DFT results

Q: What does r2SCAN give for Na substituting for Al in scandium trialuminide (Pm-3m) (rich limits from the elemental reference phases or the onset of spontaneous vacancy formation, neglecting secondary compound phases) (remark: not checked against measurements)?
A: The defect formation energy of dissolved Na, Al-rich chemical potentials, bulk Na reference is 1.74 eV and the defect formation energy of dissolved Na, Sc-rich chemical potentials, bulk Na reference is 1.08 eV.

Q: What does r2SCAN give for Al on N's site in V2N (P-31m) (the lowest of the inequivalent sites) (remark: not checked against measurements)?
A: The E_sol(Al) vs. bulk Al and N2 is 7.23 eV.

Task: estimate the r2SCAN result for Ag substituting for Zr in zirconium mononitride (Fm-3m) (remark: not checked against measurements).
Answer: E_sol(Ag), μ_Ag = E_bulk(Ag), μ_Zr = E_bulk(Zr) 4.82 eV

Q: What does DD-PBE0 on r2SCAN geometries give for an extra Mo atom in amorphous GeO2 (charge +2, Fermi level at mid-gap, mean over cells' lowest sites) (remark: not checked against measurements; a learned potential made the glass; this method may prefer other sites)?
A: The insertion energy relative to an isolated Mo atom is -5.44 eV.